Calculated properties

Q: What does r2SCAN give for tungsten in an interstitial position in ordered In0.25Al0.75As in P-43m (chemically ordered alloy)?
A: The dNN(W–Al) at q = +3 is 2.69 Å, the dNN(W–Al) at q = +2 is 2.59 Å, the dNN(W–Al) at q = +1 is 2.57 Å and the dNN(W–Al) at q = 0 is 2.56 Å.